crystal; method; remark; reaction energy at infinite separation of the adsorbed species [eV]
RuO3(OH)(a) → RuO3(a) + OH(a) on the ruthenium (0001) surface; r2SCAN+rVV10//rev-vdW-DF2; this method puts whole depositions too far uphill; -0.37
MoO(OH)I2* → MoO2I2* + H* on Mo(110); optB88-vdW//rev-vdW-DF2; this method puts whole depositions too far uphill; -1.03